Calculated properties

FeCrF6 (space group No. 148), start: r²SCAN by DFT (r²SCAN) => band gap of the r2SCAN starting point for G0W0 1.60 eV